Computed values

InAlBi2 (space group I-42d)
functional: DFT-PBEsol
shear modulus: 19 GPa
Young's modulus (Y): 49 GPa

CdZn3O4 (space group No. 156)
functional: DFT (r2SCAN)
shear modulus: 31 GPa
Young's modulus (Y): 87 GPa

YNiAl2 (space group Cmcm)
functional: DFT-PBEsol
shear modulus: 61 GPa
Young's modulus (Y): 151 GPa

La2AgIn8 (space group No. 123)
functional: DFT (r2SCAN)
shear modulus: 27 GPa
Young's modulus (Y): 70 GPa